Computed values

At the TASK level, a V_O–2H complex near the a-SiO2/β-Ga2O3(-201) interface (1.0 Å into the β-Ga2O3 from interface 1) (remark: one site in one model; a metastable level in HSE06; includes a wider rearrangement of the stack; its depth differs with its charge; the same calculation in HSE06 missed its lab check) shows a (+2/+1) charge transition level above the VBM of β-Ga2O3 of 3.47 eV and a (+1/0) charge transition level above the VBM of β-Ga2O3 of 1.64 eV.